DFT results

formula & method & static permittivity & measured \\
\hline
rutile-type zirconium dioxide & PBE & 41.1 & ZrO2 (phase not stated): static permittivity = 25 \\